crystal & symmetry & case & theory & remark & result & measured \\
\hline
Ti$_{2}$Mo$_{2}$S$_{5}$Te$_{3}$ & #156 & - & LDA & - & density of states within about 0.4 eV of the Fermi energy 0.485 states/eV per atom & - \\
La4Sb3As & Pm-3m & - & SCAN & doubtful: it includes the strain energy of another functional's geometry & ΔE$_{mix}$ vs. Fm$\bar{3}$m LaSb and Fm$\bar{3}$m LaAs 33.31 meV per atom & - \\
Cd$_{2}$SnGeP$_{4}$ & #82 & biaxially strained by +3.6% in the (100) plane, cell otherwise fixed & PBEsol & - & elastic strain energy 26.61 meV per atom; average in-plane stress (tensile positive) 4.644 GPa & - \\
Hf2SnSb3 & P-4m2 & - & N12 & - & ΔH$_{f}$ -0.48 eV per atom & - \\
BeAg2GeS4 & I-4 & +2.25% shear strain between [110] and [001] & r2SCAN & - & frequency of the lowest Γ-point optical mode (negative values denote imaginary frequencies) 36.67 cm^-1; mean high-frequency relative permittivity 6.456; isotropically averaged refractive index n(λ → ∞) 2.541 & - \\
MnZn$_{12}$ & #204 & - & SevenNet-l3i5 (machine-learned potential) & - & ΔH$_{f}$ 0.01 eV per atom & - \\
ilmenite NiTiO$_{3}$ & #148 & uniaxial [1$\bar{1}$00] strain of +1.5% & HSE06 & not the ground state & largest single-site spin moment (m$_{max}$) 1.740 Bohr magnetons; elastic strain energy 1.783 meV per atom; tension-positive uniaxial stress 3.799 GPa & unstrained NiTiO3 (ilmenite, R-3): ordered moment = 2.25 μB (for Ni) \\
double perovskite Ba$_{2}$MgWO$_{6}$ & - & - & PET-OMAD-S (machine-learned potential) & - & G$_{H}$ 78.88 GPa; E$_{Hill}$ 196.6 GPa; elastic constant C$_{11}$ 215.8 GPa; elastic constant C$_{12}$ 85.94 GPa; elastic constant C$_{44}$ 89.86 GPa; Hill-averaged Poisson ratio 0.246 & - \\